{"formula": "In2Te5(I)", "sg": "Cc", "xc": "r2SCAN+rVV10", "shear modulus of elasticity [GPa]": 10, "Young's modulus [GPa]": 27}
{"formula": "CdZn2P2", "sg": "P-3m1", "xc": "DFT-r2SCAN", "shear modulus of elasticity [GPa]": 23, "Young's modulus [GPa]": 64}
{"formula": "LuTa7O19", "sg": "P-6c2", "xc": "DFT-r2SCAN", "shear modulus of elasticity [GPa]": 60, "Young's modulus [GPa]": 163}
{"formula": "Dy2MgTa2WN6", "sg": "Cmcm", "xc": "DFT-r2SCAN", "shear modulus of elasticity [GPa]": 187, "Young's modulus [GPa]": 455}
{"formula": "BaRu3O6", "sg": "Cmcm", "xc": "DFT-r2SCAN", "shear modulus of elasticity [GPa]": 32, "Young's modulus [GPa]": 86}
{"formula": "orthorhombic calcium ferrate(IV)", "xc": "DFT-r2SCAN", "shear modulus of elasticity [GPa]": 89, "Young's modulus [GPa]": 229}
{"formula": "Ca3Sc4O8", "sg": "C2/m", "xc": "DFT-r2SCAN", "shear modulus of elasticity [GPa]": 87, "Young's modulus [GPa]": 219}
{"formula": "CdI", "sg": "P6_3/mmc", "xc": "r2SCAN+rVV10", "shear modulus of elasticity [GPa]": 8, "Young's modulus [GPa]": 21}
{"formula": "Pt5Hf4GeS20", "sg": "C2/m", "xc": "r2SCAN+rVV10", "shear modulus of elasticity [GPa]": 23, "Young's modulus [GPa]": 58}
{"formula": "tantalum diantimonide (TaSb2)", "sg": "C2/m", "xc": "r2SCAN+rVV10", "shear modulus of elasticity [GPa]": 81, "Young's modulus [GPa]": 197}
{"formula": "Ba2SnO2S2", "sg": "I4/mmm", "xc": "r2SCAN+rVV10", "shear modulus of elasticity [GPa]": 40, "Young's modulus [GPa]": 102}
{"formula": "Bi13Sb2", "sg": "C2/m", "xc": "r2SCAN+rVV10", "shear modulus of elasticity [GPa]": 10, "Young's modulus [GPa]": 28}